Calculated properties

Task: estimate the r2SCAN meta-GGA result for hexagonal ClLi10N3 (P-6m2, hexagonal).
Answer: in-plane (ab) electron effective mass 0.41 m_0 and electron effective mass along the c axis 0.38 m_0

Q: What does r2SCAN meta-GGA give for orthorhombic Ge2Na2S5 (Cmcm, orthorhombic)?
A: The effective mass of electrons along the crystallographic a axis is 0.84 m_0, the electron mass parallel to the b-axis is 0.99 m_0 and the electron effective mass along the c axis is 1.4 m_0.

Q: What does r2SCAN+U give for monoclinic nickel chromate (C2/m, monoclinic)?
A: The electron effective mass at 8° from the c axis is 2.8 m_0, the electron mass parallel to the b-axis is 5.4 m_0 and the CB effective mass me* at 8° from the a* direction is 18 m_0.

Q: What does r2SCAN+rVV10 give for triclinic C32H24Br4N8O10Zn (P-1, triclinic)?
A: The effective mass of electrons along the crystallographic a axis is 1.5 m_0.

Task: estimate the r2SCAN+U result for CaCr2(PO4)2 (P-1).
Answer: electron effective mass at 7° from [1−10] 18 m_0 and electron effective mass at 26° from [11−1] 38 m_0

Q: What does r2SCAN+rVV10 give for monoclinic CH7CuN9 (C2/c, monoclinic)?
A: The conduction-band effective mass at 9° from the a axis is 18 m_0 and the electron mass parallel to the b-axis is 26 m_0.

Task: estimate the r2SCAN meta-GGA result for AgCuV2O6 (C2/c).
Answer: electron m* at 10° relative to the a–b plane normal 1.7 m_0, electron mass parallel to the b-axis 3.6 m_0 and conduction-band effective mass at 10° from the a axis 3.8 m_0

Q: What does r2SCAN meta-GGA give for β-BaP2Zn2?
A: The in-plane (ab) electron effective mass is 0.21 m_0 and the electron effective mass along the c axis is 1.2 m_0.